Computed values

[r²SCAN] Mg2ScWO6 [#146]: ΔEf = -2.87 eV per atom
[r²SCAN] MgMn2O3 [#71] (remark: not the ground state): ΔEf = -2.20 eV per atom
[r2SCAN+SOC] V3P [#223]: ΔEf = -0.72 eV per atom
[SevenNet-0 (machine-learned potential)] CdLaSn [P63/mmc]: ΔEf = -0.62 eV per atom
[WC] In2ZnHfN4 [Pm] (remark: doubtful: it includes the strain energy of another functional's geometry): ΔEf = -0.47 eV per atom
[r²SCAN] ordered In0.75Al0.25P0.5As0.5 [#38]: ΔEf = -0.44 eV per atom
[PBEsol] BaMgSi [#62]: ΔEf = -0.40 eV per atom
[r2SCAN+D4] Sb2Ga3BP6 [#25] (remark: doubtful: it includes the strain energy of another functional's geometry): ΔEf = -0.03 eV per atom
[r²SCAN] TiPdAg2 [Pmmn]: ΔEf = -0.18 eV per atom
[PET-MAD-S 1.6 (machine-learned potential)] TaAu3 [#123]: ΔEf = -0.09 eV per atom
[PBEsol] MgTlBiCl6 [#149]: ΔEf = -1.33 eV per atom
[PET-OMat-S (machine-learned potential)] WPt2 [Immm]: ΔEf = -0.35 eV per atom
[HSE06] Ti2NbRuAl4 [Pmmm] (remark: doubtful: it includes the strain energy of another functional's geometry): ΔEf = -0.53 eV per atom
[N12] TiPtCu [#129]: ΔEf = -0.53 eV per atom
[PET-MAD-S 1.6 (machine-learned potential)] InTlBi2 [I-42d]: ΔEf = 0.03 eV per atom
[r²SCAN] MgSc3Ru2 [#123]: ΔEf = -0.51 eV per atom